[HSE12s] CoCu8 (space group I4/mmm): calculated band-gap energy = 0.00 eV
[PBEsol] tetragonal AgTi2Zr3(110) slab (space group P4/mmm, no. 123), 6.5 Å film: γ_surf = 1.74 J m⁻²
[DD-r2SCANH] triclinic Cd4SeTe5Zn2 (space group P1, no. 1): calculated widest band gap in the vicinity of the Fermi level = 1.615 eV, calculated HOMO-LUMO energy gap ΔEHL = 1.615 eV
[r2SCAN] TaO2 (space group P21/c), (001) surface, 10.1 Å film: ionisation energy = 4.44 eV
[HSE06] Ag8Al (space group I4/mmm): calculated band-gap energy = 0.00 eV
[MVS] Nb2CSSe, neutral Se vacancy in a sheet, 35-atom cell (remark: doubtful): WF = 5.44 eV
[HSE06] monoclinic AlNaSe2 (space group C2/c, no. 15), substitutional Sb on the Se site (Sb_Se), 1 in 16: calculated widest band gap in the vicinity of the Fermi level = 1.628 eV, calculated HOMO-LUMO energy gap ΔEHL = 1.113 eV, total spin magnetic moment of the cell = 1 μ_B, maximum local spin moment = 0.475 μ_B
[OFR2] monoclinic Ba3NiO6Zn2 (space group C2, no. 5): maximum local spin moment = 1.490 μ_B
[SevenNet-0 (machine-learned potential)] triclinic Fe2Rb4S5 (space group P-1, no. 2), neutral interstitial Cu (Cu_i), 44-atom cell, from the pure elements (remark: not the ground state; doubtful: it relaxed to a cell whose proportions differ from the given one's by over 8%): E_f = 0.41 eV
[r2SCAN+rVV10] tetragonal Cl4ORe (space group I4, no. 79): unit-cell edge length a = 8.347 Å, length of lattice vector c = 3.980 Å
[r2SCAN] cubic AuCa4Mg (space group F-43m, no. 216), substitutional Li on the Mg site (Li_Mg), 1 in 4: density of states within about 0.4 eV of the Fermi energy = 0.859 states/eV per atom
[HSE06] diamond-cubic Ge (space group Fd-3m), Br substituting for Ge, 1 in 54 (remark: doubtful: it includes the strain energy of another functional's geometry): ΔE_sub = 2.91 eV
[r2SCAN] Cs2Y2S3Te (space group P3m1), (11-20) surface, 10.3 Å film: γ_surf = 0.49 J m⁻²
[PBEsol] orthorhombic Ru5V3(100) slab (space group Pbam, no. 55), 10.4 Å film: γ_surf = 3.31 J m⁻²
[v2-sregTM] Ca2YAu3 (space group Cmmm), (010) surface, 15.2 Å film: calculated band-gap energy = 0.00 eV
[HSEsol] monoclinic IMgSbSe2(100) slab (space group C2/m, no. 12), 13.2 Å film (remark: doubtful: it includes the strain energy of another functional's geometry): γ_surf = 0.20 J m⁻²
[r2SCAN] tetragonal Hg4Pt4Zr (space group I4/mmm, no. 139): density ρ = 16.83 g cm⁻³, average nearest-neighbor distance = 2.834 Å, unit-cell edge length a = 8.614 Å, length of lattice vector c = 4.451 Å, average distance d_avg from Hg to the 12 nearest atoms = 2.960 Å
[r2SCAN+rVV10] orthorhombic AlCu7Ni6 (space group Amm2, no. 38), substitutional Zn on the Ni site (Zn_Ni) (site 1 of 6), 16.7% Zn: density of states within about 0.4 eV of the Fermi energy = 0.699 states/eV per atom, spin polarization near the Fermi level = -40.41 %, total spin magnetic moment of the cell = 1.892 μ_B, maximum local spin moment = 0.554 μ_B
[r2SCAN] rhombohedral Bi2NaO6Sc (space group R3, no. 146), substitutional Te on the Bi site (Te_Bi) (site 1 of 2), 1 in 8: unit-cell edge length a = 5.593 Å, length of lattice vector c = 15.53 Å, mean dopant–neighbour distance over the 6 closest atoms = 1.955 Å, volumetric strain based on volume per atom = -0.103 %
[PET-MAD-S 1.6 (machine-learned potential)] TiNb3C2As2 (space group P3m1), (11-20) surface, 4.9 Å film: γ_surf = 2.37 J m⁻²
[LDA] cubic Cl6Cs2KRh (space group Fm-3m, no. 225): calculated widest band gap in the vicinity of the Fermi level = 1.472 eV, calculated HOMO-LUMO energy gap ΔEHL = 1.472 eV
[PBEsol] tetragonal Ba4BrSbTe2(100) slab (space group I4/mmm, no. 139), 10.3 Å film: calculated Eg^dir = 0.585 eV
[SOGGA] rhombohedral Co2Ni2Pd3(11-20) slab (space group R3m, no. 160), 6.5 Å film: density of states within about 0.2 eV of the Fermi energy = 1.282 states/eV per atom, spin polarization near the Fermi level = -70.37 %, maximum local spin moment = 2.060 μ_B
[BLYP] Y4Zr3O12 (space group P-1), S substituting for O (site 1 of 6), 1 in 24 (remark: doubtful: it includes the strain energy of another functional's geometry): ΔE_sub = 3.69 eV